Computed values

compound, method, remark, log10 of the desorption rate constant in s⁻¹ (200 °C), log10 of the desorption rate constant in s⁻¹ (300 °C), log10 of the desorption rate constant in s⁻¹ (400 °C)
SiF₄ adsorbed on the Mo (111) facet, detailed balance with unit sticking on optB88-vdW//rev-vdW-DF2, the same calculation in rev-vdW-DF2 missed its lab check on binding energies, 11.1, 11.7, 12.0
CH₂CHCHCH₂ adsorbed on the Ru (0001) facet, detailed balance with unit sticking on rev-vdW-DF2, this method missed its lab check on binding energies, -8.7, -4.0, -0.8
CH3C(CH2)OH adsorbed on Rh(111), detailed balance with unit sticking on rev-vdW-DF2, this method missed its lab check on binding energies, 3.9, 6.4, 8.0
"I(ads) on tetragonal MoSi₂(112), Si-terminated", detailed balance with unit sticking on RPBE//rev-vdW-DF2, the same calculation in rev-vdW-DF2 missed its lab check on binding energies, -10.3, -6.1, -3.2
Al/Co-terminated CoAl(110) with adsorbed AlCl₃, detailed balance with unit sticking on RPBE//rev-vdW-DF2, "the same calculation in rev-vdW-DF2 missed its lab check on binding energies; some starts fell apart, so it may be short-lived", 6.6, 8.2, 9.3